| Crystal | Symmetry | Case | Method | Average volume per atom [A^3/atom] |
|---|---|---|---|---|
| ScInN | P-3m1 | - | DFT-r2SCAN | 19.4 |
| Cu$_{2}$Ga$_{2}$TaSe$_{5}$ | P1 | - | r2SCAN+rVV10 | 21.4 |
| Sc$_{3}$O$_{4}$ | I4/mmm | - | DFT-r2SCAN | 11.7 |
| BaNi$_{3}$Se$_{4}$ | P2$_{1}$/c | - | DFT-r2SCAN | 21.8 |
| Ti$_{3}$PtP$_{2}$ | Pmm2 | - | r2SCAN+rVV10 | 14.3 |
| In$_{2}$Sn | I4/mmm | nonmagnetic calculation | DFT-r2SCAN | 26.7 |
| SrCoSb$_{2}$S$_{5}$ | P2$_{1}$/c | - | DFT-r2SCAN | 24.7 |
| AgAlGe$_{2}$As$_{4}$ | I-4 | - | DFT-r2SCAN | 23.5 |